Simulation summary

clean Co(0001), ordered monolayer of the thiol C12H10S (R-SH → RS* + ½ H2, R = biphenyl-4-yl), surface density 3.81 molecules per nm², 2 in each cell | optB88-vdW on rev-vdW-DF2 geometries (remark: not checked against measurements) | reaction energy per molecule relative to the uncoated surface and gas-phase molecules (negative = favorable): -2.56 eV
unpassivated (0001) face of hexagonal La2O3, ordered monolayer of the carboxylic acid C5H10O2 (R-COOH → RCOO* + H*, R = butyl, H* on a surface anion), surface density 3.74 molecules per nm², 2 in each cell | rev-vdW-DF2 (remark: not checked against measurements; includes a rearrangement of the surface) | reaction energy per molecule relative to the uncoated surface and gas-phase molecules (negative = favorable): -2.15 eV | monolayer formation energy per unit area from the uncoated surface and the gas (negative if favourable): -8.0 eV/nm²
clean Ni(111), ordered monolayer of the carboxylic acid C9H18O2 (R-COOH → RCOO* + ½ H2, R = octyl), surface density 5.5 molecules per nm², 2 in each cell | r2SCAN+rVV10 on rev-vdW-DF2 geometries (remark: not checked against measurements) | reaction energy per molecule relative to the uncoated surface and gas-phase molecules (negative = favorable): -1.76 eV | work function of the bare surface: 5.02 eV
clean rutile TiO2 (110) surface, ordered monolayer of the thiol C6H6S (R-SH → RS* + H*, R = phenyl, H* on a surface anion), surface density 5.23 molecules per nm², 2 in each cell | BEEF-vdW on rev-vdW-DF2 geometries (remark: not checked against measurements; sensitive to the slab's thickness; not every molecule is bonded to the surface; protons moved, so the layer isn't quite the equation's product) | reaction energy per molecule relative to the uncoated surface and gas-phase molecules (negative = favorable): -0.59 eV